Simulation summary

| Crystal | Case | Method | Remark | C_Q (e²qQ/h) of ⁷¹Ga [MHz] |
|---|---|---|---|---|
| amorphous InGaZnO₄ with a low mass density of 5.24 g cm⁻³ | Ga atom (bonded to 4 O; 3.79 Å from the defect) at an O vacancy holding two H (charge +2; as one H on metal and a hydroxyl; the missing O was bonded to 2 Ga and 1 Zn; nearest metals Ga at 1.9 Å, Ga at 1.9 Å, Zn at 2.6 Å, In at 3.6 Å and Ga at 3.8 Å) | HSE06 on r²SCAN geometries | such values missed their lab check; a learned potential made the glass | -17.8 |